Pd2TeSe6 (R-3) was studied in DFT-LDA, where its net spin moment equals 0.0 μB per atom.
LiIr2Sn (Fm-3m) was studied in r2SCAN meta-GGA, where its r2SCAN square-wire resistivity ρ (w = 8 nm, T = 300 K) equals 14.0 micro-ohm cm.
Within r2SCAN meta-GGA, Th3Be2Si3H (P-62m) is found to have a r2SCAN square-wire resistivity ρ (w = 8 nm, T = 300 K) of 88.4 micro-ohm cm.
BaPd (Fm-3m) was studied in r2SCAN meta-GGA, where its cell volume per atom equals 33 Å³ per atom.